First-principles data

r²SCAN+rVV10 predicts that BaGa2Te4 (C222) has a mean atomic volume of 35.8 Å3/atom.

BSE on r²SCAN predicts that (NO₂)BF₄ (I4̄, No. 82) has a N K-edge linear dichroism of 22.827 Mb and a BSE core-exciton binding energy of the first N K-edge peak of 10.1 eV.

DFT-HSE06 gives NaLiAg₂Te₂ (Pmn2₁, No. 31) a calculated smallest direct band-gap energy Eg,dir of 1.16 eV.

DFT-r2SCAN gives SrPtP₂ (Cmcm, No. 63) a theoretical density of 6.75 g/cm^3, an E_compound − E_competing phases of 70 meV atom⁻¹ and a cohesive energy of the solid of 4.58 eV/atom.

DFT-r2SCAN predicts that SrYCuAs₂ (R3m, No. 160) has a formation energy from the elements of -1.27 eV/atom.

DFT-HSE06 gives BaGe₂P₂ (P4₂mc, No. 105) a calculated smallest direct band-gap energy Eg,dir of 1.35 eV.

r²SCAN+rVV10 gives NaHCl2 (R-3m) a mean atomic volume of 22.1 Å3/atom.

DFT-r2SCAN gives Cs₄Ta₃SbF₂₄ (R3̄, No. 148) a calculated electronic band gap of 6.97 eV.

r²SCAN+rVV10 gives Lu2TaReN6 (Pc) a min. optical phonon freq. (Γ point) of 61 cm-1 and a wavenumber of the highest vibrational mode at the Brillouin zone center with TO–LO splitting of 946 cm-1.

the Bethe-Salpeter equation (on r²SCAN's bands) predicts that KP₂N₃F₂ (Pmn2₁, No. 31) (gap: G0W0) has an Eb^BSE (lowest singlet exciton) of 1.332 eV, a first bright exciton energy above S1 of 166 meV, an energy difference ΔE between the first non-dark singlet state and the lowest singlet state of 160 meV, a total oscillator strength of the lowest bright exciton of 0.19 per nm³, an oscillator strength f of the lowest-energy bright exciton, maximized over light polarization of 0.6 per nm³ and an exciton singlet–triplet splitting of 249.4 meV.

r²SCAN+rVV10 predicts that ScMoO₄ (C2/m, No. 12) has a theoretical density of 4.98 g/cm^3, an E_compound − E_competing phases of 30 meV atom⁻¹ and a cohesive energy of the solid of 6.46 eV/atom.

DFT-PBEsol gives Ca₃Pd (Cmcm, No. 63) a magnetic moment of 0.00 μB per atom.